DFT results

## beta-Si₃N₄, B–B defect pair (B_Si–B_Si), charge -1, spin 1/2, about Cs symmetry, nucleus: N with 3 Si at 1.72 to 1.73 Å, 2.83 Å from the atom with the most spin, mean of 2 alike
HSE06 results
isotropic ¹⁴N hyperfine coupling a: 3.79 MHz
axial ¹⁴N hyperfine coupling b (A∥ = a + 2b): 3.10 MHz
quadrupole coupling eQVzz/h of ¹⁴N: -1.85 MHz
field-gradient asymmetry η: 0.07
net spin on the atom (in its Voronoi cell): 0.051 electrons
net s spin on the atom (in its PAW sphere): 0.002 electrons

## amorphous SiBCN with 8 at.% H (Si₂₈B₂₄N₅₄C₈H₁₀ model), reaction B-C + H2 → B-H + H-C of one molecule with one B-C bond, at one 1.72 Å bond picked for a low transition state, with the attacked B bonded to 1 N and 2 C, and the leaving C to 4 B at angles of 87°, 109° and 119° to the bond, before the molecule comes
r2SCAN+rVV10 results
remark: the glass is a bond-switching model
Bader charge of the attacked B: 1.93 e
Bader charge of the leaving C: -2.48 e

## wurtzite AlN doped with 8.33% Sc on the cation sites, (0001)-oriented film at +2% biaxial strain, single Al₄₄Sc₄N₄₈ special quasirandom structure
r2SCAN+rVV10 results
remark: not checked against measurements
lattice constant a: 3.205 Å
lattice constant c: 4.912 Å

## gallium zinc oxide (amorphous, 1 Ga per 1 Zn), Ga atom (bonded to 4 O; 3.07 Å from the defect) at an O vacancy holding one H (charge +1; as H on metal; the missing O was bonded to 2 Ga and 2 Zn; nearest metals Zn at 1.6 Å, Zn at 1.9 Å, Ga at 3.1 Å, Zn at 3.1 Å and Ga at 3.2 Å)
r²SCAN results
remark: such values missed their lab check; a learned potential made the glass; includes a lasting rearrangement of the glass
quadrupole coupling C_Q of ⁷¹Ga: -25.0 MHz
field-gradient asymmetry η: 0.15

## gaseous CH2(SiCl3)2, name: bis(trichlorosilyl)methane
binary-encounter-Bethe (BEB) theory on Hartree-Fock orbitals with an ωB97M-V threshold results
remark: not checked against measurements
electron-impact ionization rate coefficient (Maxwellian electrons, kT = 2 eV): 2.5e-16 m³/s
electron-impact ionization rate coefficient (Maxwellian electrons, kT = 3 eV): 3e-15 m³/s
electron-impact ionization rate coefficient (Maxwellian electrons, kT = 5 eV): 2.5e-14 m³/s
electron-impact ionization rate coefficient (Maxwellian electrons, kT = 10 eV): 1.5e-13 m³/s

## amorphous SiO2 with 4.1 OH per nm², surface O atom (bonded to 2 Si, and to Al of the adsorbate; 0.7 Å below the adsorbate-free surface's top heavy atom) beside reacted AlMe3 (split into C2H6Al (on O) and CH3 (on Si)), coverage 0.69 per nm²
r2SCAN ΔSCF on r2SCAN+rVV10 geometries results
remark: its lab check passed, but had no case like this; one small patch, and a learned potential made the glass; the surface is metastable, as it has a lower form; other products may be lower
core-level O 1s binding energy (from the vacuum level of the adsorbate-free surface, calibrated to one measured line): 539.27 eV
core-level O 1s binding-energy shift (relative to the substrate's own line): 1.06 eV
initial-state part of the O 1s shift (relative to the substrate's own line): 1.20 eV
final-state (screening) part of the O 1s shift (relative to the substrate's own line): -0.14 eV

## Si(100)-(2×1), with one H on each dimer atom, reaction [C4H10O3P]* + Ru(tmm)(CO)3 → [C4H10O3P]Ru(tmm)(CO)2* + CO (Ru(tmm)(CO)3 = tricarbonyl(trimethylenemethane)ruthenium) at a full inhibitor layer of butylphosphonic acid (bound by BuPO3H2 + H* → PC4H10O3* + H2; 5.1 per nm²), 1.18 nm² cell
HSE06-D3(BJ)//r2SCAN+rVV10 results
remark: not checked against measurements; from a constrained structure, not a true saddle
transition-state energy (relative to the separated reactants): 5.91 eV
activation barrier (from the adsorbed state): 6.34 eV

## C in place of one Ni atom in the top plane of the ferromagnetic Ni(111) surface, structural relaxation displaces carbon from the site
r2SCAN+rVV10 on rescaled rev-vdW-DF2 geometries results
remark: the same calculation in rev-vdW-DF2 missed its lab check on pure metals
substitution energy (C taken from gaseous CH4 minus 2 H2, Ni returned to ferromagnetic solid Ni): 2.95 eV
segregation energy (from the like site 4.0 Å deep, negative if this site is favored): -0.68 eV

## gaseous CuCl(thf), name: chloro(tetrahydrofuran)copper
binary-encounter-Bethe (BEB) theory on Hartree-Fock orbitals with an ωB97M-V threshold results
remark: not checked against measurements; its ionization threshold is unsure; Hartree-Fock's electronic state may differ from DFT's
electron-impact ionization rate coefficient (Maxwellian electrons, kT = 2 eV): 5.6e-16 m³/s
electron-impact ionization rate coefficient (Maxwellian electrons, kT = 3 eV): 3.7e-15 m³/s
electron-impact ionization rate coefficient (Maxwellian electrons, kT = 5 eV): 2.1e-14 m³/s
electron-impact ionization rate coefficient (Maxwellian electrons, kT = 10 eV): 1.1e-13 m³/s

## magnesium-doped o-Hf₀.₅Zr₀.₅O₂ (Pbcn), dopant content 3.12% of cation sites, compensating oxygen-vacancy content 1.56% of oxygen sites, 0 GPa, Zr₁₆Hf₁₅MgO₆₃ quasirandom supercell, single configuration
HSE06 on r2SCAN+rVV10 geometries results
remark: not checked against measurements
highest filled level relative to the polar Pca21 phase's (aligned at the anions): -0.31 eV
lowest empty level relative to the polar Pca21 phase's (aligned at the anions): -0.04 eV

## intermediate in the aqueous cleavage of the Ge-Si bond of GeF3-SiH3 (a cluster model of SiGe) by water, 3 further explicit waters, in pure water, associative path; at this point: adduct
B3LYP-D4/C-PCM results
Ge-Si distance (bond to the leaving group): 2.396 Å
Ge-O distance (new bond): 2.088 Å
angle between the new bond and the bond to the leaving group: 93 degrees

## amorphous In-Ga-Zn oxide (In:Ga:Zn = 2:1:2), O atom (of a hydroxyl; neighbours In at 2.21 Å (which has 5 O), In at 2.25 Å (6 O); H at 0.968 Å; 0.97 Å from the defect) at interstitial H (charge -1; as a hydroxyl; nearest metals In at 2.6 Å, In at 2.6 Å, Zn at 2.7 Å, Zn at 2.8 Å and Zn at 3.0 Å)
HSE06 on r2SCAN geometries results
remark: such values missed their lab check; a learned potential made the glass; it may ionize in a larger cell; metals trap two of the electrons, and in HSE06 such forms are almost never as stable as charge +1; includes a lasting rearrangement of the glass
quadrupole coupling C_Q of ¹⁷O: -6.71 MHz
field-gradient asymmetry η: 0.13

## m-HfO₂, substitutional F on the O site, lowest-energy configuration for each charge state
HSE06 results
remark: not checked against measurements
change in formation energy at a hydrostatic volume change of -1.5% (charge -1, Fermi level at the valence band top): 95 meV
change in formation energy at a hydrostatic volume change of +1.5% (charge -1, Fermi level at the valence band top): -71 meV
change in formation energy at -2% biaxial strain in the (001) plane (charge -1, Fermi level at the valence band top): 231 meV
change in formation energy at +2% biaxial strain in the (001) plane (charge -1, Fermi level at the valence band top): -216 meV
change in formation energy at -1% strain under uniaxial stress along [100] (charge -1, Fermi level at the valence band top): 90 meV
change in formation energy at +1% strain under uniaxial stress along [100] (charge -1, Fermi level at the valence band top): -87 meV

## clean W(110), reaction Hf(NMe2)4 → C8H23HfN4* + H* (by C-H scission; Hf(NMe2)4 = tetrakis(dimethylamido)hafnium) at a full inhibitor layer of aniline (bound by aniline → C6H6N* + ½ H2; 2.0 per nm²), less one molecule per cell,, 1.48 nm² slab cell, gas phase at 10 Pa
transition-state theory on optB88-vdW//r2SCAN+rVV10 results
remark: not checked against measurements; an unconfirmed saddle; with estimated vibrations
Arrhenius activation energy of the reaction from the adsorbed state (250 °C): 0.46 eV
log10 of the rate constant of the reaction from the adsorbed state in s⁻¹ (250 °C): 8.7
log10 of the reverse rate constant in s⁻¹ (250 °C): -1.5
log10 of the reaction probability per collision (250 °C): 0.0

## C dangling bond (backed by three C) near the interface of SiO2 on diamond(111), 0.7 Å into the diamond from interface 1, total charge 0, reaction: C• + H2 → C-H + H
HSE06 results
remark: one path at one site in one model; not checked against measurements
forward barrier: 0.60 eV
reverse barrier: 0.58 eV
reaction energy (final less initial state): 0.02 eV

## reactant complex of the gas-phase abstraction Ru(cymene)(tmm) + H → Ru(cyclo[C(CH(CH3)2)CHCHC(CH2)CHCH])(tmm) + H2, doublet; cymene: p-cymene, tmm: trimethylenemethane
r2SCAN-D4//ωB97X-D3(BJ) results
remark: not checked against measurements
enthalpy at 298 K relative to the separated reactants: -0.1 kJ/mol

## carbon substituted for silicon at the (101) twin boundary in MnP-structured NiSi, solute coverage of 1.98 nm⁻²
PBEsol + Landauer transport results
remark: the same calculation in r2SCAN missed its lab check on pure metals' clean boundaries; a lower structure may exist; may not be converged
specific resistance added to the clean boundary's: 0.66 fΩ m²
specific resistance: 2.27 fΩ m²
mean electron reflection probability: 58.9 %
Landauer conductance per area: 0.2598 ×10¹⁵ S/m²

## the gas-phase dissociative electron attachment e⁻ + WCl3(OH) → WCl3⁻ + OH
ωB97M-V//ωB97X-D3(BJ) results
remark: not checked against measurements
thermochemical threshold energy at 0 K: 2.32 eV

## rock salt GaN with Sc on 33.3% of the cation sites, stress-free, one quasi-random Ga32Sc16N48 cell
r2SCAN+rVV10 results
effective coordination number of Ga: 5.9
mean bond length of Ga: 2.133 Å
effective coordination number of Sc: 5.9
mean bond length of Sc: 2.194 Å
effective coordination number of N: 5.9
mean bond length of N: 2.152 Å

## clean Cu₂O(111) surface, ordered monolayer of the thiol C11H22S (R-SH → RS* + H*, R = undec-10-enyl, H* on a surface anion), coverage 4.84 molecules nm⁻², 3 per surface cell
rev-vdW-DF2 results
remark: this kind of calculation missed its lab check; such changes were mostly too negative; a non-stoichiometric surface may be more stable; the molecules pull a cation off the surface, and may etch it
change in work function on coating (the step in the vacuum level, with no band bending): -1.03 eV

## Si(001)-(2×1)-H surface, reaction BH3(g) + H* → BH2* + H2(g) (exchange with a surface group; the two bonds swap partners) at a surface Ge atom next to Ge, lateral cell area of 2.36 nm²
r2SCAN+rVV10 results
remark: not checked against measurements
reaction energy (from the separated reactants to the separated products): -0.28 eV

## substitutional defect (NH₃)_S in an unsupported 2H-MoS₂ monolayer
r2SCAN+rVV10 results
remark: the same atoms are lower as another defect; such values missed their lab check
transition level above valence band (+1/0): 0.28 eV
transition level below conduction band (+1/0): 1.49 eV
transition level relative to the vacuum level (+1/0): -5.88 eV
transition level above valence band (0/-1): 1.64 eV
transition level below conduction band (0/-1): 0.13 eV
transition level relative to the vacuum level (0/-1): -4.52 eV

## Pt(CO)₂ + Br⁻ channel of DEA to gaseous PtBr(CO)₂
r2SCAN-D4//ωB97X-D3(BJ) results
remark: not checked against measurements
thermochemical threshold energy at 0 K: -1.46 eV

## Mo(110)-(2×1) with 0.5 ML of O in threefold hollow sites, surface Mo atom (bonded to H, O and 10 Mo, and to S of the adsorbate; 1.1 Å below the adsorbate-free surface's top heavy atom) beside reacted HexSH (split into C6H13S (on Mo) and H (on Mo)), 0.89 nm⁻² coverage
RPBE ΔSCF on r2SCAN+rVV10 geometries results
remark: its lab check passed, but had no case like this; other products may be lower
core-level Mo 3d5/2 binding energy (from the Fermi level, calibrated to one measured line): 228.11 eV
core-level Mo 3d5/2 binding-energy shift (relative to the substrate's own line): 0.21 eV